When the rubidium magnesium chromium chloride RbMgCrCl6 [P312] is calculated with PET-OMat-S (machine-learned potential), the lowest optical-branch frequency at the BZ center (negative for an imaginary mode) is 54.51 cm⁻¹.
We ran PET-OMat-S (machine-learned potential) on Ta7VAu4 [I4mm] and found that its lowest optical-branch frequency at the BZ center (negative for an imaginary mode) is 51.09 cm⁻¹.
When the Fe-Pd compound Fe3Pd4 [R3] is calculated with EAM (force field), the lowest optical-branch frequency at the BZ center (negative for an imaginary mode) is 112.6 cm⁻¹.
We ran PBEsol on the sodium gallium phosphide NaGaP [C2/m] and found that its lowest optical-branch frequency at the BZ center (negative for an imaginary mode) is 98.50 cm⁻¹.
We ran MACE-MPA-0 (machine-learned potential) on U2W [I4/mmm] and found that its lowest optical-branch frequency at the BZ center (negative for an imaginary mode) is -29.13 cm⁻¹.
We ran GFN1-xTB (tight binding) on the Hf-Pt compound HfPt8 [I4/mmm] and found that its lowest optical-branch frequency at the BZ center (negative for an imaginary mode) is 61.04 cm⁻¹.
When the Mn-Rh-Ni-Zn compound MnRhNiZn [Pmmm] is calculated with LDA, the lowest optical-branch frequency at the BZ center (negative for an imaginary mode) is 99.75 cm⁻¹.
We ran MACE-MPA-0 (machine-learned potential) on the vanadium gallium sulfide V2GaS4 [Fd-3m] (remark: not the ground state) and found that its lowest optical-branch frequency at the BZ center (negative for an imaginary mode) is -52.75 cm⁻¹.
When Hf2FeN [P63/mmc] is calculated with PBEsol, the lowest optical-branch frequency at the BZ center (negative for an imaginary mode) is 45.91 cm⁻¹.
When the Nb-Co-Al compound Nb2Co3Al [Cmmm] is calculated with MACE-MPA-0 (machine-learned potential), the lowest optical-branch frequency at the BZ center (negative for an imaginary mode) is 59.31 cm⁻¹.
We ran PBEsol on FeCo2Ni [I-4m2] and found that its lowest optical-branch frequency at the BZ center (negative for an imaginary mode) is 209.7 cm⁻¹.
We ran EAM (force field) on the Ni-Pd-Al compound Ni5PdAl2 [I4/mmm] and found that its lowest optical-branch frequency at the BZ center (negative for an imaginary mode) is 61.62 cm⁻¹.
We ran SevenNet-l3i5 (machine-learned potential) on the Fe-Co-Pd compound Fe2CoPd8 [C2/m] and found that its lowest optical-branch frequency at the BZ center (negative for an imaginary mode) is 60.36 cm⁻¹.
When the zirconium arsenide Zr5As4 [P63/mcm] is calculated with PET-MAD-S 1.6 (machine-learned potential), the lowest optical-branch frequency at the BZ center (negative for an imaginary mode) is 92.58 cm⁻¹.
When HgGa4As4S [R3m] is calculated with PBEsol, the lowest optical-branch frequency at the BZ center (negative for an imaginary mode) is 26.28 cm⁻¹.
When the lanthanum copper silicide La2CuSi2 [C2/m] is calculated with PET-OMAD-S (machine-learned potential), the lowest optical-branch frequency at the BZ center (negative for an imaginary mode) is 82.60 cm⁻¹.
When the Fe-Co-Pd compound FeCo3Pd [Imm2] is calculated with EAM (force field), the lowest optical-branch frequency at the BZ center (negative for an imaginary mode) is 85.07 cm⁻¹.
When HgHO [C2/m] is calculated with r2SCAN+D3(BJ), the lowest optical-branch frequency at the BZ center (negative for an imaginary mode) is 25.19 cm⁻¹.
We ran PET-OMat-S+D3(BJ) (machine-learned potential) on C3S8 [P-1] (pressure: 3 GPa) and found that its lowest optical-branch frequency at the BZ center (negative for an imaginary mode) is 55.60 cm⁻¹.
When C8H6Se2 [P21/c] is calculated with PET-OMat-S+D3(BJ) (machine-learned potential), the lowest optical-branch frequency at the BZ center (negative for an imaginary mode) is 29.34 cm⁻¹.
We ran PBEsol on the Ta-Cu compound Ta5Cu [C2/m] and found that its lowest optical-branch frequency at the BZ center (negative for an imaginary mode) is 51.16 cm⁻¹.
We ran BLYP on CsNaOsO4 [I-4] and found that its lowest optical-branch frequency at the BZ center (negative for an imaginary mode) is 66.29 cm⁻¹.
When Hf3RhFe2Al3 [P-62m] is calculated with PBEsol, the lowest optical-branch frequency at the BZ center (negative for an imaginary mode) is 98.99 cm⁻¹.
We ran PBEsol on CaGeTe2 [P4/mmm] and found that its lowest optical-branch frequency at the BZ center (negative for an imaginary mode) is -99.11 cm⁻¹.
We ran PBEsol on Nb4W2CoAl [R-3m] and found that its lowest optical-branch frequency at the BZ center (negative for an imaginary mode) is 102.1 cm⁻¹.
We ran HSE12 on MnTiSb2 [P-3m1] and found that its lowest optical-branch frequency at the BZ center (negative for an imaginary mode) is 125.4 cm⁻¹.
We ran PET-OMat-S (machine-learned potential) on LaIr2AsSi [I4mm] and found that its lowest optical-branch frequency at the BZ center (negative for an imaginary mode) is 88.44 cm⁻¹.
When the Co-Pd compound CoPd7 [Fm-3m] is calculated with PBEsol, the lowest optical-branch frequency at the BZ center (negative for an imaginary mode) is 78.72 cm⁻¹.
We ran PET-MAD-S 1.6 (machine-learned potential) on TaNb2VN4 [Pmm2] (at 6 GPa) and found that its lowest optical-branch frequency at the BZ center (negative for an imaginary mode) is 177.4 cm⁻¹.
When CdIn4Sb4Se [R3m] is calculated with PET-MAD-S 1.6 (machine-learned potential), the lowest optical-branch frequency at the BZ center (negative for an imaginary mode) is 24.38 cm⁻¹.
When Cr4AuGeC2 [P-6m2] is calculated with r2SCAN, the lowest optical-branch frequency at the BZ center (negative for an imaginary mode) is 59.15 cm⁻¹.
When the manganese tin sulfide Mn3Sn2S2 [R-3m] is calculated with SevenNet-l3i5 (machine-learned potential), the lowest optical-branch frequency at the BZ center (negative for an imaginary mode) is 43.44 cm⁻¹.